PET-MAD-S 1.6+D3(BJ) (machine-learned potential) gives GaB5N4P2 (Amm2) a heat of formation of -0.4 eV atom⁻¹.
optB88-vdW gives alpha-PbO (P4/nmm) a heat of formation of -1.3 eV atom⁻¹. When it is measured, the formation enthalpy is -219 kJ/mol (α, tetragonal).
PET-OMAD-S (machine-learned potential) gives VNbMo2 (P2/m) a heat of formation of -0.1 eV atom⁻¹.
AM05 gives TiTaMo4 (Amm2) (remark: doubtful: it includes the strain energy of another functional's geometry) a heat of formation of -0.1 eV atom⁻¹.
PBE+SOC predicts that AuCuBr2 (P3m1) (remark: doubtful: it includes the strain energy of another functional's geometry) has a heat of formation of -0.1 eV atom⁻¹.
MACE-MPA-0 (machine-learned potential) gives Hf2RuNi (P4/mmm) a heat of formation of -0.6 eV atom⁻¹.
vdW-DF gives Co3GeSi2 (Cmmm) (remark: doubtful: it includes the strain energy of another functional's geometry) a heat of formation of 0.0 eV atom⁻¹.
rev-vdW-DF2 gives HgPbS2 (P-6m2) a heat of formation of -0.2 eV atom⁻¹.
PBEsol gives PbHgF3 (R3c) a heat of formation of -1.6 eV atom⁻¹.
r2SCAN predicts that InGa3Al2N6 (P3m1) (remark: doubtful: it includes the strain energy of another functional's geometry) has a heat of formation of -0.8 eV atom⁻¹.
PBEsol predicts that Ta2TiCN2 (Pm) has a heat of formation of -1.0 eV atom⁻¹.
MACE-MPA-0 (machine-learned potential) predicts that AlGe2TaO6 (Fm-3m) has a heat of formation of -2.1 eV atom⁻¹.